Computed values

Formula & Case & Functional & Remark & Result \\
\hline
Si0.5Ge0.5(100), with OH on each dimer's Si and H on its Ge, on alternate sides of the row & surface Ge atom (bonded to O, 2 Si and Ge; 3.0 Å below the adsorbate-free surface's top heavy atom) beside intact adsorbed RuO4, coverage 0.82 per nm² & PBEsol ΔSCF on r2SCAN+rVV10 geometries & its lab check passed, but had no case like this; one random arrangement of the alloy; a 3p hole stands in for the 3d one; at best metastable, as a reacted form is lower; a bond of the surface opens & Ge 3d5/2 core-level binding energy (CLBE, from the surface's pre-adsorption vacuum level, aligned to one measured peak) 34.22 eV; XPS chemical shift of Ge 3d5/2 from the substrate component 0.85 eV \\
Ge(100)-(2×1), with one OH and one H on each dimer, and every OH on the same side of the row & surface Ge atom (bonded to H and 2 Ge, and to F of the adsorbate; 1.6 Å below the adsorbate-free surface's top heavy atom) beside reacted F2 (split into 2 × F (on Ge)), coverage 0.78 per nm² & r2SCAN ΔSCF on r2SCAN+rVV10 geometries & a 3p hole stands in for the 3d one; other products may be lower & Ge 3d5/2 core-level binding energy (CLBE, from the surface's pre-adsorption vacuum level, aligned to one measured peak) 34.82 eV; XPS chemical shift of Ge 3d5/2 from the substrate component 0.98 eV; initial-state component of the Ge 3d5/2 binding energy shift with respect to the substrate line 0.44 eV; final-state (screening) contribution to the Ge 3d5/2 binding energy shift from the substrate line 0.54 eV \\